First-principles data

## Zn7O6Cl2 (P-4m2)
r2SCAN+rVV10, averaged at 300 K results
average hole effective mass: 1.64 m_0

## AlCTi2 MAX phase
DFT (r2SCAN) results
magnetic moment: 0.00 μ_B/atom

## hexagonal intermetallic CaIn2 (P63/mmc)
r2SCAN+rVV10 results
signed spin polarisation of the current (majority +, minority −): 0.0 %
rms group velocity of electrons at the Fermi energy: 6.18 10⁵ m/s
minimum plasma energy ħω_p over all directions: 1.58 eV
ρλ product: 71.9 10⁻¹⁶ Ω m²
ρλ figure of merit along the optimum axis: 59.2 10⁻¹⁶ Ω m²
highest ρλ among the transport axes: 126.2 10⁻¹⁶ Ω m²

## Zn(HCO2)2 (P21/c)
DFT (r2SCAN) results
ΔE_f: -1.06 eV per atom

## Li6Ca2CdO6 (R-3)
DFT (r2SCAN) results
effective hole mass m_h* along the direction of largest mass: 8.90 m_0
vertical energy spacing from the valence band edge to the next band below: 0.10 eV
minimum interband spacing to the next-higher band over near-edge electron states: 2.58 eV
smallest separation ΔE_min to the next band for near-edge hole states: 0.00 eV

## trigonal Ge2S2Sb2Se3 (P-3m1)
r2SCAN+rVV10 results
wavenumber of the lowest optical phonon at the Γ point: -61 cm⁻¹
highest Γ-point phonon frequency including LO–TO splitting: 271 cm⁻¹

## tetragonal BiOBr (P4/nmm)
hybrid DFT (HSE06) results
calculated minimum direct band gap: 3.30 eV
expt.: smallest direct gap = 3.0 eV (293 K, optical absorption)

## orthorhombic cerium thorium oxide Ce2ThO6 (Immm)
hybrid DFT (HSE06) results
calculated bandgap: 3.46 eV

## hexagonal actinium nickel chloride Ac2Ni2Cl (P-6m2)
DFT-PBEsol results
phonon-limited electrical resistivity at 300 K in the lowest-resistivity direction: 47.47 μΩ cm
resistivity anisotropy ρ_max/ρ_min: 12.51
electron-phonon resistivity at 77 K in the Ziman approximation: 14.17 μΩ cm
phonon-limited temperature coefficient of resistivity α (300 K): 0.35 % per K
Drude relaxation time at 300 K: 9.3 fs
plasma frequency (PBEsol): 2.77 eV

## SrAs2 (P21/m)
r2SCAN+rVV10 results
remark: only rough, in a semimetal
ω_p,mid/ω_p,max (principal values): 0.72

## trigonal tungsten oxide WO3 (P31m)
hybrid DFT (HSE06) results
calculated bandgap: 3.68 eV
expt.: WO3 (γ, monoclinic I): band gap = 2.6 eV (298 K)

## trigonal AlFSiSr (P3m1)
DFT (r2SCAN) results
D_calc: 3.28 g/cm^3
decomposition energy (negative if stable): 127 meV/atom
cohesive energy (E_coh): 4.42 eV per atom

## hexagonal hafnium nitride HfN (P63/mmc)
DFT (r2SCAN) results
ΔE_f: -1.77 eV per atom
expt.: HfN (cubic, Fm-3m): formation enthalpy = -373.6 kJ/mol (298 K)

## cubic cesium lithium aluminum chloride Cs2LiAlCl6 (Fm-3m), gap: HSE06, wavelength: 589, thickness: 500
an independent-particle absorption spectrum (r2SCAN+rVV10, shifted to HSE06's gap) results
calculated absorption onset relative to the band gap: 0.34 eV
spread in the absorption edge across light polarizations: 0.00 eV
α(589 nm): 0.00 per μm
theoretical maximum solar cell efficiency for a film 500 nm thick: 0.0 %
real part of the complex refractive index at 589 nm: 1.77
optical anisotropy Δn (589 nm): 0.000

## orthorhombic BrClSc2Se2 (Pmm2)
HSE06+D3 results
cell volume per atom: 24.6 Å^3/atom

## BaMg2Sb2 (P-3m1), temperature: 600, carriers: holes, doping: 19
DFT (r2SCAN) results
second-best-axis μ_p at 600 K computed with AMSET: 27 cm2/V·s
ratio of POP to total scattering rate for holes in the pristine crystal at T = 600 K: 93 %
μ_p from AMSET at 600 K and 10¹⁹ holes/cm³: 43 cm2/V·s
σ (p = 10¹⁹ cm⁻³, 600 K, AMSET): 68 S/cm
valence-band deformation potential: 2.7 eV

## kesterite Ag2S4SnZn
r2SCAN+rVV10 results
conduction-band density of states effective mass: 0.16 m_0
lightest principal electron mass: 0.15 m_0
m*_e along the heaviest axis: 0.18 m_0
energy separation to the next conduction band at the CBM: 1.91 eV
hole density-of-states effective mass: 0.83 m_0
hole effective mass in the lightest direction: 0.50 m_0

## ZrOF2·6H2O (P2/m)
r2SCAN+rVV10 results
D_calc: 2.11 g/cm^3
cohesive energy (E_coh): 4.10 eV per atom

## tetragonal thorium osmium silicide ThOs2Si2 (I4/mmm)
DFT (r2SCAN) results
calculated bandgap: 0.00 eV

## SrCaGa6 (Pmm2)
r2SCAN+rVV10 results
D_calc: 5.31 g/cm^3
decomposition energy (negative if stable): 19 meV/atom
cohesive energy (E_coh): 3.31 eV per atom
density of states at the Fermi level: 0.29 per eV per atom

## Li4HgSb2 (R-3m)
r2SCAN with spin-orbit coupling results
signed inversion gap at the r2SCAN level (positive if normal, negative if inverted): 0.32 eV

## tetragonal intermetallic Cs2Au (I4/mmm)
DFT (r2SCAN) results
ΔE_f: -0.24 eV per atom

## scheelite-type KO4Re
DFT (r2SCAN) results
D_calc: 4.74 g/cm^3
decomposition energy (negative if stable): -210 meV/atom
cohesive energy (E_coh): 5.30 eV per atom
expt.: density = 4.68 g/cm³ (tetragonal)

## BeMo2O7 (C2)
at 0 K, r2SCAN results
largest clamped electro-optic coefficient: 4.84 pm/V
clamped (n³r)_max: 32.6 pm/V
maximum ratio of clamped n³r to the dielectric constant in the field direction: 5.21 pm/V

## monoclinic As2IrReTe2 (P21)
r2SCAN+rVV10 results
ε_s: 31.5

## tetragonal intermetallic LaCu2Al2 (I4/mmm)
DFT-PBEsol results
cell volume per atom: 18.2 Å^3/atom

## rhombohedral Ge3MnSe4 (R3m)
r2SCAN+rVV10 results
effective hole mass m_h* along the direction of largest mass: 0.13 m_0
vertical energy spacing from the valence band edge to the next band below: 0.00 eV
minimum interband spacing to the next-higher band over near-edge electron states: 0.00 eV
smallest separation ΔE_min to the next band for near-edge hole states: 0.00 eV

## rhombohedral sodium indium selenide NaInSe2 (R-3m)
hybrid DFT (HSE06) results
calculated bandgap: 1.84 eV

## rhombohedral scandium molybdenum carbide ScMoC2 (R-3m)
anisotropic Eliashberg theory in PBEsol results
T_c obtained by solving the anisotropic Eliashberg equations: 14.8 K

## hexagonal strontium calcium silicide SrCaSi (P-62m)
DFT (r2SCAN) results
magnetic moment: 0.00 μ_B/atom

## Sr2GeO4 (P21/c), temperature: 300
Boltzmann equation in PET-MAD, on a structure that the potential relaxed and DFT didn't results
relative weight of the Wigner coherence term in κ_lat at 300 K (BTE with an ML interatomic potential): 23 %
4ph share of the total scattering rate of heat-carrying phonons at 300 K (phonon BTE with an ML potential): 10 %
κ-weighted median phonon MFP (MLIP, BTE, 300 K): 12.0 nm
κ_L along a at 300 K (MLIP, BTE): 1.94 W m-1 K-1
lattice contribution to the thermal conductivity along b at 300 K (Boltzmann transport, ML interatomic potential): 2.40 W m-1 K-1
c-axis lattice thermal conductivity at 300 K from the Boltzmann transport equation with a machine-learned potential: 1.58 W m-1 K-1

## AcTaO4 (C2/c)
hybrid DFT (HSE06) results
calculated bandgap: 5.89 eV